At the r2SCAN+rVV10 level, ferroelectric t-PbZr$_{0.5}$Ti$_{0.5}$O$_3$(001) (P4mm) between (001)-oriented aluminum plates with no voltage across them (16 cation planes thick, ending in (Zr,Ti)O2 below and PbO above, ordered alloy, fcc Al strained to fit the film, abrupt single-domain model, polarized away from the top interface, planes counted from the interface that the polarization points away from) (remark: not checked against measurements) shows an out-of-plane polar cation-anion offset in cation plane 13 of 0.45 Å, an out-of-plane polar cation-anion offset in cation plane 14 of 0.34 Å, an out-of-plane polar cation-anion offset in cation plane 15 of 0.41 Å and an out-of-plane polar cation-anion offset in cation plane 16 of 0.41 Å. At the r2SCAN+rVV10 level, FE PbZr$_{0.5}$Ti$_{0.5}$O$_3$ (tetragonal, P4mm, (001) orientation) contacted on both sides by VN(001) electrodes shorted together (17 cation planes thick, ending in PbO, ordered alloy, rock-salt VN strained to fit the film, abrupt single-domain model, planes counted from the interface that the polarization points away from) (remark: not checked against measurements) shows an out-of-plane polar cation-anion offset in cation plane 13 of 0.51 Å, an out-of-plane polar cation-anion offset in cation plane 14 of 0.38 Å, an out-of-plane polar cation-anion offset in cation plane 15 of 0.49 Å, an out-of-plane polar cation-anion offset in cation plane 16 of 0.41 Å and an out-of-plane polar cation-anion offset in cation plane 17 of 0.30 Å.